RbScO2 in R-3m, No. 166 / DFT-r2SCAN / ρ 4.60 g cm⁻³ / signed distance to the hull of all other phases (positive above) -22 meV/atom / cohesion energy 5.53 eV per atom
Tb2NiIr in P21/m, No. 11 / DFT-r2SCAN / ρ 11.39 g cm⁻³ / signed distance to the hull of all other phases (positive above) 14 meV/atom / electronic density of states at the Fermi level N(EF) 0.50 per eV per atom